First-principles data

We ran r2SCAN+rVV10 shifted to the HSE06 gap on ordered Cs0.5K0.375Na0.125Cl (R-3m, #166) and found that its E_onset (direct absorption, α = 1/μm) is 6.24 eV, its calculated optical absorption onset relative to E_g is 0.05 eV, its E_onset (direct absorption, α = 10/μm) is 6.84 eV, its direct-transition absorption coefficient α(589 nm) is 0.00 per μm and its theoretical maximum power conversion efficiency of a 0.5 μm thick solar cell from direct absorption is 0.0 %.